DFT results

formula & space group & case & theory & remark & result \\
\hline
A15 Ta$_{3}$Sn & - & tin-site cadmium (CdSn), sublattice concentration 1/8 & optB86b-vdW & - & electronic density of states near the Fermi level (within about 0.4 eV) 1.053 states/eV per atom \\
TaSn$_{2}$ & I4/mcm & (101) slab, d$_{slab}$ = 6.5 Å & rVV10 & doubtful: the cells may differ in a second way, such as a distortion that only some of them made, so their differences needn't come from the stated change & work function 4.41 eV \\
Zn$_{3}$Tl$_{2}$Se$_{6}$ & R3 & - & r2SCAN meta-GGA & - & atomic volume 26.1 Å³ per atom \\
InGa$_{5}$AlAs$_{7}$ & R3m & neutral gallium vacancy (VGa) (site 2 of 5), 42-atom supercell, referenced to the pure elements & AM05 & doubtful: it includes the strain energy of another functional's geometry & defect formation energy 3.34 eV \\
TiNbWRu & Pmmm & - & r2SCAN meta-GGA & - & electronic density of states near the Fermi level (within about 0.4 eV) 0.582 states/eV per atom \\
HgTlF$_{6}$ & P$\bar{1}$ & - & PET-MAD-S 1.6 (machine-learned potential) & doubtful: it includes the strain energy of another functional's geometry & ΔE$_{f}$ -1.58 eV atom⁻¹ \\
Li$_{2}$SiTeO$_{6}$ & R3 & - & DFT (PBEsol) & - & calculated largest gap near E$_{F}$ 3.502 eV; calculated ε(lowest unoccupied) − ε(highest occupied) 3.502 eV \\
FrCdP & P4/nmm & - & DFT (PBEsol) & without LO-TO splitting & highest phonon wavenumber at q = 0 (without LO–TO splitting) 246 1/cm \\
LaInAl & P31m & indium-site germanium (GeIn), sublattice concentration 1/9 & HSE06 hybrid DFT & - & electronic density of states near the Fermi level (within about 0.4 eV) 0.467 states/eV per atom \\
AgGaSeS & Pc & - & rev-vdW-DF2 & doubtful: it includes the strain energy of another functional's geometry & ΔE$_{f}$ -0.48 eV atom⁻¹ \\
BaIr2B2 & I4/mmm & neutral C interstitial, 25-atom cell & DFT-LDA & - & electronic density of states near the Fermi level (within about 0.4 eV) 0.326 states/eV per atom \\
InGaAlP$_{3}$ & Cc & - & PET-OMat-S+D3(BJ) (machine-learned potential) & - & ΔE$_{f}$ -0.39 eV atom⁻¹ \\
Ba$_{3}$SiO & Imma & neutral oxygen vacancy (VO), 30 atoms/cell & r2SCAN meta-GGA & doubtful: the moment doesn't fit the electron count, so bands are partly filled on this k-mesh & cell spin magnetic moment 1.021 μB; largest on-site spin moment 0.028 μB \\
Ca$_{2}$Pd$_{3}$AuSi$_{4}$ & P$\bar{4}$m2 & gold-site cadmium (CdAu), sublattice concentration 1/4 & WC & - & electronic density of states near the Fermi level (within about 0.4 eV) 0.453 states/eV per atom \\
Sc$_{6}$P$_{2}$Te$_{3}$S & P$\bar{1}$ & phosphorus-site nitrogen (NP), sublattice concentration 1/6 & DFT-LDA & doubtful: it includes the strain energy of another functional's geometry & substitutional energy -0.22 eV \\
Au3Ag2In4 & P3m1 & neutral In-on-Au antisite (next to 4 Ag and 4 In), 36-atom cell, from the pure elements & HSE06 hybrid DFT & doubtful: it includes the strain energy of another functional's geometry & defect formation energy 0.38 eV \\